At the r²SCAN level, the (10-11) ordered MgSe0.5S0.5 surface (space group R-3m) (a half-occupied layer of Se termination above Mg) shows a surface energy of 0.68 J/m2.

At the r²SCAN level, the (110) Cu2Ca4BaN4 surface (space group P4/ncc) (a half-occupied layer of Ba termination above CuN2) shows a surface energy of 0.87 J/m2.

At the r²SCAN+rVV10 level, the (101) Na3K2SiP3 surface (space group Pnma) (Na termination above P) shows a surface energy of 0.41 J/m2.

At the r²SCAN level, the (101) ordered Ba0.5Sr0.5TiO3 surface (space group P4/mmm) (a half-occupied layer of SrO termination above TiO2) shows a surface energy of 1.18 J/m2.

According to r²SCAN, the (10-10) MnZr5Sb3 surface (space group P-62m) (Sb termination above Sb and 2 Zr) has a surface energy of 1.13 J/m2.

At the r²SCAN level, the (10-11) IrY6O12 surface (space group R-3) (O termination above O and Y) shows a surface energy of 1.53 J/m2.

According to r²SCAN, the (001) surface of Ti5Ge4 (space group Pnma) (ending in half a plane of Ti over 2 Ge, Ge, Ge, 2 Ti, 2 Ti, 2 Ti, 2 Ti, Ge, Ge, 2 Ge, 2 Ti and 2 Ge) has a surface energy of 1.95 J/m2.

According to r²SCAN, the (110) Remeika phase Sn13Ru4La3 surface (a half-occupied layer of Ru2Sn termination above 3 Sn) has a surface energy of 0.95 J/m2.

At the r²SCAN level, the (001) surface of BaAg (space group Pnma) (ending in Ba over Ag) shows a surface energy of 0.49 J/m2.

According to r²SCAN, the (110) Ga4Co surface (space group Im-3m) (a half-occupied layer of Ga termination above CoGa2) has a surface energy of 0.84 J/m2.

At the r²SCAN level, the (001) surface of ThCr2Ge2 (space group I4/mmm) (ending in half a plane of Th over Ge) shows a surface energy of 1.69 J/m2.

According to r²SCAN, the (110) surface of FeSb2 (space group Pnnm) (ending in Sb over Sb and 2 Fe) has a surface energy of 0.83 J/m2.